First-principles data

r2SCAN on r2SCAN+rVV10 geometries predicts that a surface Si atom (bonded to H, Si and Ge, and to Si of the adsorbate; 0.1 Å above the adsorbate-free surface's top heavy atom) beside reacted SiCl2 (inserted into a surface Ge-Si bond) on Si0.5Ge0.5(100)(2×1) surface with one hydrogen atom bonded to each end of every dimer (coverage 0.82 per nm²) (remark: one random arrangement of the alloy; other products may be lower) has an atoms-in-molecules (AIM) charge on Si in the ground state of 0.80 e and a Bader charge of Si with the core hole (hole charge included) of -0.53 e.

BEEF-vdW on rescaled rev-vdW-DF2 geometries gives one N dopant at a first-layer Mo lattice site of the Mo(111) slab (N relaxes off the site) (remark: the same calculation in rev-vdW-DF2 missed its lab check on pure metals) a substitution energy of N for Mo (N referenced to gas-phase NH3 minus 3/2 H2, Mo to solid Mo) of -0.14 eV and a segregation energy relative to the equivalent site 5.2 Å below the surface (negative if this site is favored) of -2.86 eV.

RPBE//rev-vdW-DF2 predicts that RuO(C2H5)F3 adsorbed on Ru(0001) (remark: the same calculation in rev-vdW-DF2 missed its lab check) has a formation energy w.r.t. Ru(s) + CH4(g) + HF(g) + H2O(g) + H2(g) of 3.05 eV.

r2SCAN-D4//ωB97X-D3(BJ) predicts that the gas-phase dissociative electron attachment e⁻ + In(allyl) → In + allyl⁻ (remark: not checked against measurements; a structure keeps a stray imaginary mode) has a thermochemical reaction threshold ΔE(0 K) of 1.47 eV.